Simulation summary

With PBEsol on r2SCAN+rVV10 geometries, we obtain for N_O at the 180° (100) domain wall in tetragonal PbTiO3 (epitaxially strained to SrTiO3 (a and b fixed), charge state q = -1, defect at fractional coordinates (0, 0.5, 0.5) of the non-polar parent cell, one defect per 65 Å² of wall, planar wall motion) (remark: not checked against measurements) an energy barrier for moving the defect-free domain wall over the same wall area of 0.317 eV.
Calculations on La in place of Hf at the head-to-tail 90° domain wall on (011) in polar orthorhombic (Pca21) Hf0.5Zr0.5O2 (a twin that exchanges b and c, by the operation (a,c,b), cations ordered in planes that alternate along a, charge -1, defect at (0, 0, 0) of the non-polar parent's cell, one defect per 75 Å² of wall, wall moving with oxygen staying in its cation tetrahedron) with r2SCAN+rVV10 (remark: not checked against measurements) yield an energy barrier for moving the defect-free domain wall over the same wall area of 0.067 eV.
With LDA on r2SCAN+rVV10 geometries, we obtain for aluminum replacing hafnium paired with a vacancy of oxygen at the 180-degree domain wall on (100) in polar orthorhombic (Pca21) Hf0.5Zr0.5O2 (tetragonal pattern preserved, polar layers aligned, layered cation ordering along c, charge state +1, defect at (0, 0, 0) and (0.25, -0.25, 0.25) in the nonpolar parent cell, 3-fold coordinated O site, one defect per 51 Å² of wall area, wall motion with O remaining inside its cation tetrahedron) (remark: not checked against measurements; depends on the cell's width) an energy barrier for moving the defect-free domain wall over the same wall area of 0.293 eV.
Calculations on H in place of O at the 180° domain wall on (21-30) in wurtzite ZnO (an IDB* with a kink every 2½ cells, whose step moves those kinks, charge +1, one defect per 89 Å² of wall) with HSE06 on r2SCAN+rVV10 geometries (remark: not checked against measurements) yield an energy barrier for moving the defect-free domain wall over the same wall area of 0.486 eV.
Calculations on Ti_Zn at the 180° (21-30) domain wall in wurtzite ZnO (IDB* model, kink interval 2½ cells, step mechanism: kink motion, charge: +2, wall area per defect: 89 Å²) with r2SCAN+rVV10 (remark: not checked against measurements) yield an energy barrier for moving the defect-free domain wall over the same wall area of 0.491 eV.
With r2SCAN on r2SCAN+rVV10 geometries, we obtain for lanthanum replacing zirconium paired with a vacancy of oxygen at the 180-degree domain wall on (100) in polar orthorhombic (Pca21) ZrO2 (no sign change of the tetragonal X_2⁻ mode, polar layers in register, net charge +1, defect at fractional positions (0, 0, 0) and (0.25, -0.25, 0.25) of the nonpolar parent, O site with CN = 3, wall area 51 Å² per defect, wall migration by the shift-inside path (O stays in its cation tetrahedron)) (remark: not checked against measurements; depends on the cell's width) an energy barrier for moving the defect-free domain wall over the same wall area of 0.182 eV.
With HSE06 on r2SCAN+rVV10 geometries, we obtain for Gd dopant on the Hf site at the 180° (010) domain wall in orthorhombic Pca2_1 Hf0.5Zr0.5O2 (cations ordered in alternating (001) layers, Pbca-type wall reversing the tetragonal pattern but keeping polar-layer registry, q = -1 defect on the (0, 0, 0) site of the paraelectric parent cell, one per 53 Å² of wall, switching path with O going through the cation plane) (remark: not checked against measurements) an energy barrier for moving the defect-free domain wall over the same wall area of 0.849 eV.
With HSE06 on r2SCAN+rVV10 geometries, we obtain for a vacancy of N at the 180° domain wall on (11-20) in wurtzite AlN (the armchair inversion boundary, charge +3, one defect per 107 Å² of wall, wall moving held flat) (remark: not checked against measurements) an energy barrier for moving the defect-free domain wall over the same wall area of 2.017 eV.
With LDA on r2SCAN+rVV10 geometries, we obtain for Si_Al at the 180° (10-10) domain wall in wurtzite AlN (+2% in-plane (0001) biaxial strain, zigzag inversion domain wall IDB*, charge +1, wall coverage of one defect per 93 Å², sideways motion with the wall held flat) (remark: not checked against measurements) an energy barrier for moving the defect-free domain wall over the same wall area of 2.367 eV.
With r2SCAN on r2SCAN+rVV10 geometries, we obtain for N dopant on the O site at the 180° (010) domain wall in orthorhombic Pca2_1 HfO2 (Pbca-like wall, tetragonal mode reversed, polar layers in registry, charge state -1, defect at (0.25, 0.25, 0.25) in the nonpolar parent cell, 4-fold coordinated O site, one defect per 53 Å² of wall, wall motion with O passing through the cation plane) (remark: not checked against measurements) an energy barrier for moving the defect-free domain wall over the same wall area of 0.856 eV.
With HSE06 on r2SCAN+rVV10 geometries, we obtain for lanthanum replacing hafnium paired with a vacancy of oxygen at the 180-degree domain wall on (100) in polar orthorhombic (Pca21) HfO2 (with the tetragonal pattern reversed and the polar layers in register, charge +1, defect at (0, 0, 0) and (0.25, -0.25, -0.25) of the non-polar parent's cell, 3-fold O site, one defect per 51 Å² of wall, wall moving with oxygen crossing the cation plane) (remark: not checked against measurements) an energy barrier for moving the defect-free domain wall over the same wall area of 0.097 eV.
With r2SCAN+rVV10, we obtain for Sc substituting for Al paired with O substituting for N at the 180° domain wall on (10-10) in wurtzite AlN (zigzag IDB*, defect charge +1 e, positions (0.333, 0.667, 0) and (-0.333, 0.333, 0) in fractions of the non-polar parent unit cell, 1 defect/93 Å² of domain wall, wall constrained to stay flat while moving) (remark: not checked against measurements) an energy barrier for moving the defect-free domain wall over the same wall area of 3.109 eV.
Calculations on Al_Ti at the 180° (100) domain wall in tetragonal BaTiO3 (epitaxially strained to SrTiO3 (a and b fixed), charge state q = -1, defect at fractional coordinates (0.5, 0.5, 0.5) of the non-polar parent cell, one defect per 65 Å² of wall, planar wall motion) with PBEsol on r2SCAN+rVV10 geometries (remark: not checked against measurements) yield an energy barrier for moving the defect-free domain wall over the same wall area of 0.307 eV.
Calculations on Zn_Al at the 180° (21-30) domain wall in wurtzite AlN (IDB* model, kink interval 2½ cells, step mechanism: kink motion, charge: -1, wall area per defect: 82 Å²) with HSE06 on r2SCAN+rVV10 geometries (remark: not checked against measurements) yield an energy barrier for moving the defect-free domain wall over the same wall area of 1.011 eV.
Calculations on N dopant on the O site at the 180° (100) domain wall in orthorhombic Pca2_1 Hf0.5Zr0.5O2 (with the tetragonal pattern reversed and the polar layers in register, cations ordered in planes that alternate along c, charge -1, defect at (0.25, 0.75, 0.25) of the non-polar parent's cell, 3-fold O site, one defect per 51 Å² of wall, wall moving with oxygen crossing the cation plane) with LDA on r2SCAN+rVV10 geometries (remark: not checked against measurements) yield an energy barrier for moving the defect-free domain wall over the same wall area of 0.138 eV.
With HSE06 on r2SCAN+rVV10 geometries, we obtain for yttrium replacing zirconium paired with a vacancy of oxygen at the 180-degree domain wall on (100) in polar orthorhombic (Pca21) ZrO2 (with the tetragonal pattern reversed and the polar layers in register, charge +1, defect at (0, 0, 0) and (-0.25, -0.25, 0.25) of the non-polar parent's cell, 3-fold O site, one defect per 51 Å² of wall, wall moving with oxygen crossing the cation plane) (remark: not checked against measurements) an energy barrier for moving the defect-free domain wall over the same wall area of 0.079 eV.
Calculations on Nb_Ti at the 180° (100) domain wall in tetragonal PbTiO3 (epitaxially strained to SrTiO3 (a and b fixed), charge state q = +1, defect at fractional coordinates (0.5, 0.5, 0.5) of the non-polar parent cell, one defect per 145 Å² of wall, planar wall motion) with LDA on r2SCAN+rVV10 geometries (remark: not checked against measurements; may not be converged with the cell's length) yield an energy barrier for moving the defect-free domain wall over the same wall area of 0.849 eV.
Calculations on the F-for-O substitution at a (11-20)-plane 180° domain wall in the R3c phase of LiNbO3 (on the Y wall with the defect in charge state +1 at (0.625, 0.875, 0.25) of the paraelectric parent's rhombohedral cell, one defect every 82 Å² of wall) with r2SCAN on r2SCAN+rVV10 geometries (remark: not checked against measurements) yield an energy barrier for moving the defect-free domain wall over the same wall area of 0.214 eV.
Calculations on V_O point defect at the 180° DW on (010) in o-HfO2 (Pca2_1) (with the tetragonal pattern reversed and the polar layers in register, which is locally Pbca, charge +2, defect at (0.25, 0.75, 0.25) of the non-polar parent's cell, 3-fold O site, one defect per 53 Å² of wall, wall moving with oxygen staying in its cation tetrahedron) with HSE06 on r2SCAN+rVV10 geometries (remark: not checked against measurements) yield an energy barrier for moving the defect-free domain wall over the same wall area of 1.934 eV.
With r2SCAN+rVV10, we obtain for silicon replacing hafnium paired with a vacancy of oxygen at the 180-degree domain wall on (010) in polar orthorhombic (Pca21) HfO2 (sign change of the tetragonal order parameter at a locally Pbca wall, polar sheets in register, charge 0 defect at (x, y, z) = (0, 0, 0) and (0.25, -0.25, -0.25) of the nonpolar parent cell, 3-fold O site, one such defect every 53 Å² of wall, O crosses the metal plane during wall migration) (remark: not checked against measurements) an energy barrier for moving the defect-free domain wall over the same wall area of 0.826 eV.
With HSE06 on r2SCAN+rVV10 geometries, we obtain for a vacancy of O at the 180° domain wall on (11-20) in R3c LiNbO3 (on the Y wall with the defect in charge state +2 at (0.875, 0.25, 0.625) of the paraelectric parent's rhombohedral cell, one defect every 82 Å² of wall) (remark: not checked against measurements) an energy barrier for moving the defect-free domain wall over the same wall area of 0.219 eV.
With r2SCAN on r2SCAN+rVV10 geometries, we obtain for Nd in place of Hf at the 180° domain wall on (010) in polar orthorhombic (Pca21) Hf0.5Zr0.5O2 (with the tetragonal pattern reversed and the polar layers in register, which is locally Pbca, cations ordered in planes that alternate along c, charge -1, defect at (0, 0, 0) of the non-polar parent's cell, one defect per 53 Å² of wall, wall moving with oxygen crossing the cation plane) (remark: not checked against measurements) an energy barrier for moving the defect-free domain wall over the same wall area of 0.774 eV.
With r2SCAN+rVV10, we obtain for the Hf-for-Nb substitution at a (11-20)-plane 180° domain wall in the R3c phase of LiNbO3 (on the Y wall with the defect in charge state -1 at (0.5, 0.5, 0.5) of the paraelectric parent's rhombohedral cell, one defect every 82 Å² of wall) (remark: not checked against measurements) an energy barrier for moving the defect-free domain wall over the same wall area of 0.212 eV.
Calculations on Hf_Ga at the 180° (21-30) domain wall in wurtzite GaN (IDB* model, kink interval 2½ cells, step mechanism: kink motion, charge: +1, wall area per defect: 87 Å²) with r2SCAN+rVV10 (remark: not checked against measurements) yield an energy barrier for moving the defect-free domain wall over the same wall area of 1.138 eV.